DFT results

rock-salt indium(III) nitride (Fm-3m), under uniaxial strain of -1.5% in the [110] direction by MS-B86bl → density of states within about 0.2 eV of the Fermi level 0.020 states/eV per atom, energy relative to the unstrained cell 2.971 meV/atom, uniaxial stress, positive in tension -4.379 GPa
RuGe<sub>2</sub> (C2/m) by r²SCAN+SOC (remark: doubtful: the average over energy may be far from the value at the Fermi level itself, and can even change the other way) → density of states within about 0.2 eV of the Fermi level 0.179 states/eV per atom
MoVW<sub>2</sub> (F-43m) by PBEsol → density of states within about 0.2 eV of the Fermi level 0.455 states/eV per atom, mean Fermi velocity 7.061 10⁵ m/s, Drude plasma energy (mean over directions) 7.307 eV, resistivity times mean free path, ρλ (mean over directions) 7.988 10⁻¹⁶ Ω m²
Ag<sub>4</sub>Zn<sub>2</sub>Ge (Cmmm) by HSE06 → density of states within about 0.2 eV of the Fermi level 0.155 states/eV per atom
Mg<sub>3</sub>Cu<sub>2</sub>In (P4/mmm), in the unit cell of Mg<sub>3</sub>Pd<sub>2</sub>In by r2SCAN → density of states within about 0.2 eV of the Fermi level 0.293 states/eV per atom, Drude plasma energy (mean over directions) 7.948 eV, Drude plasma energy (in the basal plane) 8.128 eV, Drude plasma energy (along c) 7.575 eV, resistivity times mean free path, ρλ (mean over directions) 9.660 10⁻¹⁶ Ω m², resistivity times mean free path, ρλ (in the basal plane) 9.395 10⁻¹⁶ Ω m²
SrAgNiZn (R3m) by HISS+SOC → density of states within about 0.2 eV of the Fermi level 0.372 states/eV per atom, mean Fermi velocity 7.214 10⁵ m/s
MgGa (Pm-3m) by HSE06 → density of states within about 0.2 eV of the Fermi level 0.329 states/eV per atom, mean Fermi velocity 15.75 10⁵ m/s
Ti<sub>2</sub>TaPd (P4/mmm) by r2SCAN → density of states within about 0.2 eV of the Fermi level 0.807 states/eV per atom, mean Fermi velocity 4.142 10⁵ m/s, Drude plasma energy (mean over directions) 5.285 eV, Drude plasma energy (in the basal plane) 5.916 eV, Drude plasma energy (along c) 3.713 eV, resistivity times mean free path, ρλ (mean over directions) 8.518 10⁻¹⁶ Ω m²
CaYTiPt<sub>2</sub> (I-4m2), in the unit cell of CaScTiPt<sub>2</sub> by r²SCAN+SOC → density of states within about 0.2 eV of the Fermi level 0.739 states/eV per atom
ScZrN (P-6m2) by PBEsol → density of states within about 0.2 eV of the Fermi level 0.364 states/eV per atom, shear modulus (Hill average) 68.48 GPa, Young's modulus (Hill average) 174.1 GPa, elastic constant C11 293.1 GPa, elastic constant C12 82.03 GPa, elastic constant C13 44.85 GPa
Ti3Pt2PdIn2Al (Amm2) by AM05 (remark: doubtful: the average over energy may be far from the value at the Fermi level itself, and can even change the other way) → density of states within about 0.2 eV of the Fermi level 0.659 states/eV per atom
Ba2CuO4 (I4/mmm) by vdW-DF3-opt2 → density of states within about 0.2 eV of the Fermi level 0.563 states/eV per atom